Relaxed structures from a DFT study of Zn on Al's site near the interface of amorphous Al2O3 on amorphous InGaZn4O7

They can include metastable forms and reference structures, such as a clean host or a free molecule. Learned potentials proposed many of the starting structures, and made any amorphous part.

A periodic cell (Al52Ga11In11O155Zn44), relaxed in r2SCAN:
273
Lattice="11 0 0 0 11 0 0 0 25.5228" pbc="T T T"
Al 3.592 1.364 0.04
Zn 3.519 4.41 0.076
O 8.542 7.728 0.111
Zn 0.517 1.316 0.209
O 5.496 4.096 0.235
Al 10.655 4.547 0.349
Zn 2.213 6.979 0.384
Zn 10.501 7.902 0.411
Zn 5.058 8.589 0.38
Ga 6.591 0.481 0.588
In 7.567 5.752 0.583
O 6.997 9.719 0.64
O 3.183 8.85 0.775
Zn 8.592 2.314 1.394
O 6.003 7.171 1.412
O 2.949 5.619 1.465
O 3.93 1.891 1.695
O 10.392 1.55 1.84
O 7.742 3.976 2.063
O 0.854 7.618 2.072
In 7.716 8.393 2.145
O 6.821 1.391 2.157
O 10.812 4.471 2.154
In 5.673 3.231 2.289
Zn 4.45 6.514 2.379
O 8.705 6.572 2.497
Zn 1.312 5.701 2.587
Zn 2.351 8.907 2.627
Zn 10.697 10.887 2.801
O 9.514 9.349 2.952
O 1.656 10.688 3.026
Ga 3.03 0.966 3.052
Zn 0.309 2.772 3.164
O 4.838 4.891 3.352
Zn 10.483 7.689 3.522
In 8.933 4.817 3.626
O 3.783 7.914 3.615
O 6.932 9.569 3.657
O 2.14 2.441 3.806
O 4.384 10.99 3.819
Zn 6.289 0.632 3.874
O 5.444 2.523 4.405
Zn 5.238 8.968 4.447
O 1.925 5.471 4.451
Ga 8.625 10.01 4.599
O 10.184 3.363 4.716
In 3.401 3.849 4.693
O 10.264 0.16 4.791
O 0.918 8.38 4.839
Zn 5.713 5.766 4.854
O 9.938 6.311 5.022
Zn 2.597 7.301 5.072
Zn 1.004 10.328 5.23
O 7.549 5.024 5.264
O 7.651 0.437 5.354
O 6.343 7.394 5.581
Zn 4.297 0.554 5.697
In 0.358 4.825 5.752
O 8.91 8.642 5.804
Zn 9.428 1.584 5.903
Ga 8.118 6.863 5.917
O 4.631 4.674 6.117
O 2.444 0.26 6.17
In 6.441 3.253 6.183
O 5.043 9.773 6.213
In 10.748 7.954 6.594
O 1.836 3.59 6.653
O 3.262 7.731 6.827
Zn 6.638 10.802 6.917
O 5.405 1.468 7.049
Zn 1.526 1.661 7.019
O 8.199 2.479 7.133
Zn 5.359 8.163 7.253
O 0.574 6.172 7.423
O 0.778 9.524 7.424
Zn 2.846 9.613 7.389
O 10.711 1.495 7.583
O 8.739 6.886 7.734
Zn 4.683 5.125 7.998
O 6.251 4.044 8.216
Zn 2.352 6.798 8.218
O 6.762 9.611 8.429
Zn 9.706 2.877 8.531
Ga 1.984 3.843 8.517
O 5.596 6.767 8.546
Zn 4.244 1.188 8.58
Zn 0.058 10.85 8.623
Zn 6.996 2.346 8.778
O 2.573 2.126 8.882
Zn 7.302 5.63 8.854
Zn 10.244 5.729 8.936
O 3.86 10.303 8.921
O 3.114 5.134 9.137
In 8.359 8.505 9.159
O 8.796 4.475 9.337
O 0.4 4.015 9.403
O 9.526 10.148 9.681
O 2.351 7.746 9.838
O 5.699 1.393 9.936
O 8.564 2.046 10.061
Zn 5.705 10.229 10.075
O 10.421 7.159 10.238
O 1.176 10.978 10.239
O 7.53 7.078 10.427
Zn 5.526 7.282 10.404
In 2.852 9.614 10.685
Ga 8.566 0.377 10.813
In 2.153 1.704 10.971
Ga 1.069 7.274 11.036
Ga 8.426 3.682 11.097
Zn 3.469 5.113 11.229
O 6.607 3.913 11.343
O 4.769 8.846 11.253
O 7.189 10.355 11.345
Ga 5.421 2.479 11.386
Zn 0.41 4.407 11.361
Zn 10.798 10.004 11.394
O 3.716 3.19 11.51
Zn 8.978 6.954 11.74
O 3.481 0.317 11.821
O 9.606 4.943 11.831
O 1.697 5.784 12.029
O 4.943 6.142 11.951
O 1.189 8.819 12.029
O 9.785 0.435 12.174
O 0.734 2.674 12.152
O 9.393 8.655 12.646
Zn 6.478 5.309 12.772
O 8.451 2.639 12.875
Zn 4.743 7.846 12.988
Zn 7.742 9.591 13.028
O 5.645 1.624 13.125
Ga 10.187 1.994 13.124
Al 4.128 0.538 13.418
O 8.009 6.241 13.613
Zn 0.01 8.594 13.674
Zn 9.669 5.279 13.784
O 3.006 7.546 13.861
Zn 4.321 3.273 14.046
Al 1.994 6.087 13.996
Ga 7.121 2.416 14.119
Zn 1.583 2.69 14.126
O 6.341 8.314 14.123
O 2.741 4.45 14.196
O 0.203 6.677 14.2
O 3.208 1.674 14.297
O 6.198 4.073 14.33
O 4.235 9.992 14.34
O 0.212 1.237 14.396
O 10.521 3.716 14.372
O 7.222 10.624 14.624
O 1.232 9.615 14.827
Al 2.858 8.926 14.934
Al 7.593 7.32 14.979
Al 5.791 9.754 15.268
Al 0.364 10.993 15.542
O 7.787 1.877 15.779
O 1.809 6.025 15.947
O 9.065 7.834 15.865
Al 8.127 0.171 16.009
O 4.37 5.726 15.982
Al 0.163 6.725 16.032
O 9.72 10.425 15.994
Al 10.754 3.764 16.092
Al 2.961 4.477 16.104
Al 5.901 4.77 16.053
O 1.504 3.268 16.213
O 4.601 3.261 16.152
O 6.889 6.351 16.257
O 5.34 0.155 16.57
O 10.089 5.409 16.553
O 3.19 8.435 16.586
O 6.37 8.89 16.715
O 0.943 0.531 17.03
O 7.381 4.133 16.988
Al 9.74 8.974 17.018
Al 4.85 1.789 17.096
O 0.335 8.185 17.081
O 9.86 2.83 17.222
Al 3.54 6.524 17.392
Al 1.652 1.999 17.473
Al 7.968 2.524 17.543
Al 8.509 5.397 17.492
Al 6.45 7.462 17.82
Al 1.919 8.668 17.831
O 7.746 10.994 17.765
O 3.303 1.526 17.932
O 3.074 4.766 17.885
Al 6.082 10.247 18.002
O 6.167 2.309 18.22
O 5.052 6.545 18.427
O 7.812 6.61 18.594
O 2.461 7.227 18.624
O 9.508 9.419 18.741
O 1.127 2.958 18.849
O 2.151 10.055 18.856
O 9.177 4.563 19.033
O 8.798 1.897 19.117
Al 10.231 3.076 19.059
O 5.992 8.814 19.094
Al 8.95 0.135 19.335
Al 3.296 0.34 19.257
O 5.057 0.099 19.372
Al 2.504 4.186 19.412
Al 5.726 3.093 19.721
O 1.175 5.31 20.038
O 3.934 3.15 20.07
O 6.465 4.684 20.054
Al 5.203 5.93 20.079
Al 9.988 8.411 20.121
Al 8.197 5.526 20.154
O 0.717 8.387 20.16
Al 2.052 6.973 20.328
O 10.611 0.346 20.43
Al 1.119 10.162 20.467
O 3.58 5.633 20.643
O 9.268 6.928 20.584
Al 5.01 8.649 20.559
O 7.727 10.755 20.615
O 2.42 0.435 20.795
O 10.621 3.111 20.848
Al 6.077 0.37 20.91
O 3.288 8.37 20.981
O 5.863 2.088 21.155
O 5.841 7.165 21.191
Al 0.657 4.391 21.414
O 9.599 9.225 21.634
O 5.344 9.937 21.702
Al 10.679 1.615 21.768
Al 4.176 2.7 21.853
O 2.267 3.737 22.044
O 8.457 5.276 22.078
O 1.81 6.638 22.141
Al 8.067 9.917 22.2
Al 8.996 6.992 22.326
O 1.01 10 22.382
Al 3.297 5.388 22.514
Al 2.339 0.332 22.581
O 3.965 1.15 22.749
Al 2.908 8.117 22.749
O 4.686 4.165 22.799
O 7.641 8.086 22.835
O 9.354 2.134 22.878
O 6.853 0.282 22.96
O 1.07 1.621 22.953
O 10.92 4.701 23
Al 5.929 7.29 23.062
O 4.178 6.912 23.171
Al 9.021 4.034 23.264
O 10.395 7.446 23.303
Al 10.573 9.299 23.302
Al 5.039 10.592 23.406
O 7.282 3.299 23.537
O 3.269 9.854 23.515
Al 7.827 1.63 23.619
Al 0.809 6.318 23.679
Al 1.635 3.307 23.785
O 8.913 10.007 23.835
Al 5.962 4.315 24.018
O 2.299 5.123 24.1
O 6.542 5.98 24.141
O 5.81 8.881 24.124
O 1.892 7.871 24.238
Al 7.691 8.937 24.631
O 3.071 2.761 24.717
O 0.24 9.554 25.049
Al 2.076 9.579 25.008
O 5.033 0.421 25.097
O 9.068 4.541 25.071
O 0.488 3.161 25.193
O 7.995 1.364 25.332
O 0.301 6.123 25.44
O 2.152 0.33 25.499

A periodic cell (Al103Ga22In22O310Zn89, charge +1), relaxed in HSE06:
546
Lattice="11 11 0 -11 11 0 0 0 25.5228" pbc="T T T"
O 2.113 11.338 0.007
Al 3.547 12.387 0.049
O -8.735 11.431 0.073
Al -7.303 12.458 0.065
Zn 3.437 15.419 0.113
Zn 0.571 1.35 0.239
O -2.421 7.734 0.173
Zn 0.524 12.401 0.19
Al -0.272 4.572 0.348
Zn 2.286 6.983 0.329
Zn 5.115 8.681 0.328
O 5.34 14.905 0.262
O -2.327 18.85 0.339
Zn -0.458 7.896 0.408
Zn -5.859 8.622 0.377
Al -0.374 15.663 0.36
Zn 2.216 18.052 0.402
Ga -4.32 11.479 0.514
In -3.37 5.8 0.6
O -3.984 9.709 0.587
Ga 6.504 11.524 0.598
Zn -0.44 18.98 0.611
O 3.193 8.867 0.725
O 6.783 9.761 0.742
O -7.749 8.864 0.799
In -3.491 16.79 0.771
O 3.055 5.632 1.404
O -4.955 7.198 1.447
O 5.971 7.204 1.355
Zn 8.582 13.286 1.389
Zn -2.362 13.244 1.468
O 2.949 16.683 1.464
O 3.95 12.82 1.705
O -6.919 12.975 1.721
O -0.593 1.562 1.84
O -0.549 12.561 1.859
O -3.247 4.013 2.023
O -0.129 4.499 2.142
O 0.897 7.608 2.071
In -3.234 8.425 2.122
In 7.717 8.454 2.145
O -4.092 12.301 2.142
O -3.239 14.891 2.122
O -0.168 15.525 2.133
O 6.827 12.435 2.154
O 0.884 18.654 2.152
In 5.678 14.245 2.298
Zn -6.521 6.535 2.382
Zn 4.496 6.518 2.397
Zn 1.402 5.703 2.533
In -5.212 14.126 2.506
O -2.256 6.6 2.551
Zn 2.394 8.898 2.584
Zn 1.34 16.731 2.617
O -2.574 17.505 2.614
Zn -8.57 8.962 2.671
Zn -0.257 10.889 2.817
Zn 10.751 10.911 2.84
O -1.454 9.362 2.955
O -9.288 10.738 2.976
Ga -7.917 12.007 3.033
O -1.447 20.357 2.985
Zn 0.334 2.806 3.148
O 1.696 10.667 3.062
Ga 3.055 11.953 3.074
Zn 0.337 13.817 3.176
O 4.836 15.902 3.346
O -6.113 15.851 3.355
Zn -0.503 7.668 3.502
In -2.06 4.823 3.619
O -7.189 7.918 3.646
O 3.814 7.916 3.619
O -4.025 9.538 3.665
O 6.973 9.589 3.687
In -2.071 15.815 3.687
Zn -0.444 18.784 3.655
O 2.199 2.488 3.769
O -6.587 11.034 3.816
O 2.178 13.458 3.796
O 4.415 11.013 3.861
Zn -4.646 11.539 3.881
Zn 6.311 11.663 3.885
O 1.939 5.488 4.439
O 5.489 13.56 4.398
Zn -5.686 8.899 4.488
Zn 5.277 8.97 4.453
O -5.394 13.458 4.479
O 1.952 16.48 4.472
Ga -2.324 9.976 4.614
Ga 8.646 10.023 4.617
O -0.795 3.39 4.692
In 3.374 3.906 4.709
O -0.777 14.418 4.705
In 3.424 14.858 4.682
O 0.917 8.367 4.846
O -0.708 11.146 4.802
O 10.287 11.174 4.808
Zn -5.261 5.729 4.868
Zn -5.229 16.722 4.881
O 0.957 19.404 4.938
O -1.051 6.295 5.042
O -1.037 17.332 5.01
Zn 2.61 7.334 5.069
Zn 2.63 18.316 5.11
Zn 1.036 10.308 5.213
O -3.43 5.01 5.259
O -3.411 16.009 5.346
Zn -10.034 10.337 5.376
O -3.301 11.372 5.395
O 7.68 11.448 5.369
O -4.642 7.366 5.601
O 6.367 7.378 5.579
In 0.368 4.839 5.736
Zn -6.696 11.524 5.705
Zn 4.279 11.501 5.741
O -2.067 8.611 5.815
In 0.385 15.85 5.757
O -2.047 19.646 5.801
Zn -1.571 1.591 5.923
Ga -2.863 6.839 5.921
Ga -2.859 17.883 5.92
Zn -1.581 12.489 5.98
O -6.351 15.636 6.111
O 4.629 15.657 6.117
O -5.938 9.756 6.21
O 5.08 9.754 6.22
O 2.427 11.238 6.205
O -8.544 11.27 6.214
In -4.526 14.225 6.244
In 6.444 14.236 6.196
In -0.239 7.934 6.585
O 1.831 3.611 6.657
O 1.811 14.59 6.675
In -0.256 18.947 6.67
O 3.262 7.728 6.839
O -7.732 7.738 6.873
Zn -4.37 10.791 6.94
Zn 6.642 10.808 6.922
O 5.395 12.463 7.046
Zn 1.521 12.662 7.036
Zn 1.544 1.683 7.055
O -5.596 12.446 7.072
O 8.196 13.482 7.145
Zn 5.352 8.142 7.244
O -2.795 13.437 7.178
Zn -5.634 8.152 7.278
O 0.569 6.161 7.419
Zn -8.153 9.614 7.429
Zn 2.808 9.595 7.44
O 0.573 17.166 7.439
O 0.758 20.542 7.449
O 0.767 9.471 7.464
O -0.28 1.502 7.593
O -0.288 12.461 7.609
O -2.276 6.876 7.745
O -2.224 17.931 7.739
Zn 4.692 5.118 7.998
Zn 4.682 16.114 8.003
Zn 2.336 6.799 8.226
O -4.747 15.034 8.235
O 6.252 15.04 8.206
Zn 2.357 17.791 8.252
O 6.774 9.633 8.447
Zn -1.3 2.872 8.549
Ga 1.973 3.857 8.526
O 5.614 6.756 8.543
O -4.252 9.592 8.451
Ga 1.97 14.837 8.532
O -5.409 6.749 8.566
Zn 0.05 10.812 8.64
Zn -6.758 12.19 8.6
Zn 4.241 12.191 8.588
Zn -1.288 13.853 8.563
Zn 0.047 21.869 8.655
Zn -4.005 13.348 8.828
Zn 6.996 13.362 8.803
Zn -3.699 5.626 8.853
Zn -0.767 5.728 8.944
O 3.849 10.306 8.935
O -8.43 13.146 8.903
O 2.561 13.124 8.895
Zn -3.691 16.63 8.865
O -7.148 10.309 8.951
Zn -0.757 16.72 8.972
O 3.118 5.134 9.127
In -2.657 8.495 9.148
O 3.107 16.122 9.136
In 8.342 8.523 9.166
O -2.213 15.467 9.346
O 0.396 4.023 9.41
O -2.214 4.469 9.356
O 0.39 15.005 9.417
O -1.498 10.125 9.688
O 9.521 10.142 9.7
O 2.364 7.746 9.847
O 5.688 12.404 9.941
O 2.339 18.758 9.859
O -5.312 12.392 9.961
Zn -5.3 10.226 10.103
Zn 5.702 10.244 10.083
O -2.434 13.037 10.091
O 8.563 13.044 10.076
O 1.179 10.96 10.247
O -0.558 7.135 10.255
O -9.815 10.984 10.255
O -0.561 18.141 10.27
O -3.465 7.088 10.428
Zn -5.47 7.275 10.421
Zn 5.529 7.286 10.401
O -3.461 18.094 10.424
In -8.15 9.615 10.705
In 2.854 9.61 10.695
Ga -2.436 11.362 10.827
Ga 8.573 11.382 10.831
Ga 1.085 7.265 11.039
In -8.842 12.699 10.986
In 2.146 12.683 10.972
Ga -2.582 3.678 11.109
Ga -2.581 14.672 11.11
Ga 1.079 18.271 11.065
Zn 3.475 5.104 11.238
O 4.77 8.849 11.25
Zn 3.463 16.094 11.247
O -6.244 8.837 11.263
Zn 0.398 4.401 11.373
Zn -0.208 9.981 11.389
O -3.823 10.374 11.373
O 7.184 10.384 11.352
Ga -5.587 13.464 11.412
Ga 5.401 13.473 11.395
O -4.395 14.89 11.364
O 6.602 14.891 11.365
Zn 0.397 15.386 11.383
Zn -0.202 21.002 11.396
O -7.287 14.18 11.524
O 3.697 14.171 11.497
Zn -2.018 6.949 11.732
Zn -2.017 17.962 11.741
O -1.404 4.934 11.844
O -7.532 11.312 11.847
O 3.467 11.309 11.834
O -1.41 15.931 11.835
O 4.95 6.145 11.942
O 1.7 5.774 12.031
O -6.062 6.13 11.953
O 1.19 8.808 12.025
O 1.688 16.765 12.036
O 1.188 19.824 12.04
O 0.727 13.643 12.147
O 0.738 2.664 12.157
O -1.209 11.418 12.172
O 9.798 11.44 12.181
O -1.612 8.644 12.646
O -1.617 19.664 12.656
Zn -4.535 5.295 12.785
Zn -4.524 16.307 12.774
O -2.545 2.63 12.883
O -2.547 13.626 12.895
Zn -6.274 7.828 12.992
Zn 4.741 7.848 12.982
Zn -3.267 9.571 13.035
Zn 7.727 9.594 13.016
Ga -0.808 1.991 13.138
O 5.62 12.634 13.134
Ga -0.817 12.969 13.121
O -5.373 12.621 13.151
Al -6.888 11.522 13.443
Al 4.114 11.533 13.426
O -3.011 6.229 13.627
O -2.999 17.247 13.623
Zn 0.009 8.566 13.662
Zn 0.007 19.596 13.674
Zn -1.347 5.278 13.791
Zn -1.347 16.268 13.781
O 3.005 7.54 13.854
O 2.983 18.515 13.855
Al 1.992 6.083 13.988
Al 1.961 17.062 13.997
Zn 1.584 2.695 14.117
O -4.675 8.303 14.129
O 6.347 8.322 14.125
Ga -3.887 13.416 14.124
Ga 7.109 13.424 14.106
Zn 1.566 13.67 14.123
Zn -6.687 14.25 14.051
Zn 4.309 14.249 14.086
O 2.743 4.45 14.19
O 0.199 6.662 14.201
O 2.728 15.431 14.196
O 0.178 17.682 14.173
O 4.233 9.986 14.346
O -7.806 12.659 14.316
O 3.19 12.656 14.31
O -4.813 15.071 14.321
O 6.183 15.066 14.345
O 0.214 1.246 14.424
O -0.481 3.718 14.373
O -6.785 9.971 14.362
O 0.182 12.228 14.417
O -0.458 14.72 14.355
O -3.791 10.604 14.633
O 7.199 10.656 14.598
O 1.227 9.596 14.808
Al -8.148 8.881 14.936
Al 2.852 8.917 14.925
O 1.237 20.599 14.852
Al -3.439 7.299 14.989
Al -3.391 18.345 14.978
Al -5.219 9.74 15.272
Al 5.796 9.764 15.263
Al -10.613 10.991 15.548
Al 0.345 10.955 15.524
O -3.24 12.863 15.782
O 7.791 12.896 15.76
O -1.884 18.831 15.847
O 1.81 6.019 15.931
O -1.972 7.81 15.871
O 1.729 16.973 15.919
O 4.378 5.739 15.958
Al 0.169 6.713 16.026
O -1.296 10.403 15.996
O 9.723 10.44 15.955
Al -2.887 11.16 16.005
Al 8.131 11.19 15.956
Al -5.113 15.772 16.029
O 4.335 16.694 15.995
Al 0.1 17.727 15.998
Al -0.242 3.775 16.085
Al 2.965 4.484 16.078
O -6.406 14.27 16.146
Al -0.255 14.776 16.073
Al 2.915 15.472 16.088
Al 5.881 15.757 16.065
O 1.502 3.264 16.201
O 1.483 14.243 16.217
O 4.598 14.248 16.168
O -4.168 6.346 16.259
O -4.068 17.364 16.272
O -0.961 16.406 16.522
O -0.905 5.411 16.568
O -7.817 8.324 16.567
O 3.183 8.413 16.573
O -5.674 11.166 16.572
O 5.306 11.159 16.582
O -4.682 8.874 16.726
O 6.454 8.92 16.683
O -3.64 15.142 16.927
O -3.623 4.136 17.008
Al -1.285 8.942 17.01
O 0.972 11.449 17.003
Al -1.231 20.004 16.983
O 0.324 8.177 17.058
O -10.037 11.476 17.063
Al -6.135 12.806 17.102
Al 4.825 12.79 17.12
O 0.333 19.163 17.088
O -1.137 2.857 17.219
O -1.137 13.809 17.177
Al 1.638 1.981 17.433
Al 3.546 6.533 17.372
Al 1.6 12.945 17.433
Al -2.555 16.437 17.423
Al 3.554 17.483 17.415
Al -2.474 5.376 17.521
Al 7.965 13.524 17.521
Al -3.039 13.561 17.515
O -3.28 10.953 17.739
O 7.728 11.041 17.692
O 3.066 4.78 17.847
Al -4.569 7.442 17.822
Al 6.445 7.498 17.798
Al 1.907 8.654 17.807
Al 1.939 19.586 17.801
O -7.706 12.553 17.914
O 3.263 12.555 17.949
O 3.026 15.737 17.869
Al -4.94 10.237 17.994
Al 6.069 10.288 18.001
O -4.84 13.381 18.223
O 6.137 13.32 18.256
O 5.072 6.534 18.382
O -5.957 6.519 18.451
O -3.206 6.585 18.594
O 2.456 7.221 18.613
O -3.155 17.677 18.598
O 2.452 18.161 18.648
O -1.56 9.363 18.719
O -1.431 20.505 18.696
O 1.113 2.934 18.813
O -8.606 9.909 18.828
O 2.165 10.021 18.848
O 1.053 13.871 18.837
O -1.909 15.488 18.942
O 5.878 8.824 18.998
O -2.22 12.861 19.043
Al -0.83 14.025 19.023
Al -0.768 3.08 19.067
O -1.811 4.565 19.073
O -5.051 8.813 19.099
O 8.826 12.899 19.073
Al -2.091 11.1 19.239
Al 8.799 11.15 19.24
Al -7.669 11.354 19.204
Al 2.469 4.136 19.316
O -5.915 11.157 19.331
Al 3.252 11.347 19.252
Al 2.411 15.044 19.311
O 4.987 11.068 19.396
Al 5.66 14.145 19.73
Al -5.288 14.204 19.704
O -7.091 14.224 20.039
O 1.189 16.177 20.037
Al -1.015 19.344 19.98
O -4.569 4.717 20.1
O 1.246 5.248 20.067
Al -5.809 5.984 20.128
Al 5.24 6.088 20.083
O 0.665 8.356 20.148
O 3.856 14.217 20.074
O -4.535 15.796 20.066
Al -2.729 16.548 20.076
O 0.731 19.306 20.13
Al -2.81 5.532 20.174
Al -1.077 8.45 20.159
O -0.363 11.263 20.226
Al 2.068 6.967 20.315
O 7.523 10.724 20.338
Al 2.012 17.79 20.318
Al 1.12 10.11 20.411
O -1.343 17.69 20.414
Al 4.928 8.892 20.482
O -1.803 6.967 20.608
Al -5.945 8.722 20.607
Al -9.195 9.635 20.567
O -3.296 10.852 20.558
O 3.645 5.768 20.681
O 3.581 16.741 20.731
O -8.559 11.333 20.755
O 2.345 11.465 20.769
O -0.3 3.033 20.862
Al -4.928 11.45 20.877
O -0.486 14.035 20.881
O -7.766 8.534 21.024
O 3.235 8.477 20.971
O 9.878 11.339 21.044
Al 6.092 11.456 20.983
O -5.162 13.176 21.127
O -5.198 7.23 21.25
O 5.813 7.421 21.158
O 5.737 13.153 21.169
Al 0.729 4.325 21.442
Al 0.601 15.3 21.403
O -2.065 19.784 21.36
Al -0.309 12.429 21.621
O -1.479 9.288 21.657
O -5.719 10.066 21.678
O 5.217 10.11 21.728
Al -6.847 13.78 21.827
Al 8.534 10.449 21.878
Al 4.074 13.745 21.86
Al -0.41 1.669 21.965
O -2.59 16.455 21.976
O 2.369 3.718 22.096
O -2.497 5.234 22.072
O 1.829 6.669 22.119
O 2.199 14.73 22.08
O 1.802 17.684 22.145
Al -1.902 18.152 22.091
Al -2.626 10.533 22.21
O 0.915 10.056 22.333
O 1.123 20.851 22.339
Al -2.005 6.96 22.352
Al 3.345 5.463 22.484
O -1.792 12.162 22.52
Al -8.643 11.375 22.552
Al 2.235 11.37 22.556
Al 3.266 16.429 22.553
Al 2.839 8.167 22.717
O 7.155 11.456 22.681
O -7.062 12.236 22.72
O -6.174 15.272 22.696
Al -8.103 8.171 22.808
O 3.826 12.223 22.784
Al 5.764 7.626 22.939
O 0.967 12.651 22.927
O 4.602 15.165 22.862
O -0.157 15.796 22.944
O 1.085 1.587 23.002
O 0.015 4.725 23.006
O -4.196 11.418 22.966
O -1.58 2.34 23.103
Al -5.078 7.248 23.142
O -3.347 7.757 23.087
O -6.859 6.951 23.207
O 4.16 6.993 23.182
O -3.409 18.417 23.247
O -0.562 18.533 23.213
Al -1.983 4.105 23.342
O -0.575 7.447 23.26
Al -0.47 9.285 23.304
O -3.357 14.427 23.34
Al -1.923 15.547 23.319
Al 4.842 10.625 23.406
Al -5.921 10.653 23.395
O 3.138 9.911 23.495
O 9.237 10.086 23.52
Al -0.173 20.285 23.49
O -7.712 9.934 23.561
Al -3.108 12.693 23.558
O 7.255 14.36 23.627
Al 0.835 6.339 23.651
Al 7.859 12.726 23.654
Al -4.761 15.466 23.694
Al 0.816 17.394 23.677
Al 1.553 14.319 23.789
Al 1.762 3.383 23.856
O -2.125 9.95 23.873
O -4.194 17.349 23.907
O 5.709 9.072 23.984
O 2.402 5.184 24.081
O -5.201 8.918 24.074
Al 5.865 15.261 24.113
O 2.228 16.146 24.097
O 1.873 7.898 24.21
O -4.636 5.921 24.328
O 1.867 18.956 24.256
Al -3.303 8.843 24.552
Zn 7.909 9.189 24.651
O -7.758 13.877 24.748
O 2.86 13.773 24.841
O 0.219 9.551 25.034
Al 2.033 9.596 25.014
O 5.014 11.545 25.001
O -1.87 4.607 25.1
Al -8.801 9.688 25.095
O -5.91 11.486 25.084
O 0.265 14.221 25.087
O -1.968 15.855 25.089
O 0.607 3.201 25.225
O 0.364 20.66 25.182
O 7.978 12.279 25.328
O -2.998 12.52 25.279
O 0.368 6.138 25.419
O -5.174 15.534 25.402
O 0.319 17.212 25.434
Zn 3.815 4.572 25.478
